DFT results

tantalum mononitride (#187), (10-10) cleavage through a layer of substitutional Ru on Ta sites, WC structure type, 2.95 Ru/nm² = 1 per 4 primitive 2D cells, no net cell charge, interplanar spacing at the cut 1.70 Å, terminations N and Ta on the two faces by r2SCAN (remark: not checked against measurements; r2SCAN probably overstates the clean faces' magnetism; the clean faces are a reconstruction, which may need heat to form) => change in the relaxed work of separation per Ru atom (its segregation energy from the crystal to the new surface, negative if it embrittles) -0.72 eV, relative change in the relaxed work of separation (from the pure crystal's) -8.1 %, relaxed work of separation (both faces together) 3.83 J/m²
Cu (Fm-3m), cleavage through a sheet of Ru on Cu sites in the (100) plane, 3.92 Ru per nm² or 1 per 4 primitive cells of the plane, neutral cell, cut between atomic planes 1.79 Å apart by r²SCAN+rVV10 on r²SCAN geometries (remark: the same calculation in r2SCAN missed its lab check) => change in the relaxed work of separation per Ru atom (its segregation energy from the crystal to the new surface, negative if it embrittles) 0.51 eV, relative change in the relaxed work of separation (from the pure crystal's) 7.9 %